DFT results

CaLaMnNbO6 (space group Pc) by r²SCAN+U → hole mass (at 6° from a) 4.0 m_e, hole mass (at 6° from the normal to the ab plane) 5.9 m_e, hole mass (along b) 11 m_e
C12H12BN8Tl (space group P-1, No. 2) by r²SCAN+rVV10 → hole mass (at 5° from [1−10]) 8.8 m_e, hole mass (at 19° from [11−1]) 26 m_e, hole mass (at 20° from [111]) 32 m_e